Simulation summary

orthorhombic BTe in Fmm2 | PET-MAD-S 1.6+D3(BJ) (machine-learned potential) | volume per atom 21 A^3/atom
triclinic MgZn₃Hg₂S₆ in P1 | HSE06 | volume per atom 22 A^3/atom